Calculated properties

r²SCAN+rVV10 run on ZrO2–Lu2O3–La2O3–HfO2 glass (75.7 mol% ZrO2, 10.7 mol% Lu2O3, 7.7 mol% La2O3, 5.9 mol% HfO2) (remark: a learned potential made the glass) finished: harmonic phonon specific heat at 100 K = 0.159 kJ/(kg K), harmonic phonon specific heat at 150 K = 0.240 kJ/(kg K), harmonic phonon specific heat at 200 K = 0.301 kJ/(kg K), harmonic phonon specific heat at 250 K = 0.346 kJ/(kg K), harmonic phonon specific heat at 300 K = 0.378 kJ/(kg K), harmonic phonon specific heat at 400 K = 0.417 kJ/(kg K)
r²SCAN+rVV10 run on amorphous Hf18.6Y14.5Si4.1O54.7N8.2 (remark: a learned potential made the glass) finished: harmonic phonon specific heat at 100 K = 0.140 kJ/(kg K), harmonic phonon specific heat at 150 K = 0.209 kJ/(kg K), harmonic phonon specific heat at 200 K = 0.262 kJ/(kg K), harmonic phonon specific heat at 250 K = 0.301 kJ/(kg K), harmonic phonon specific heat at 300 K = 0.330 kJ/(kg K), harmonic phonon specific heat at 400 K = 0.367 kJ/(kg K)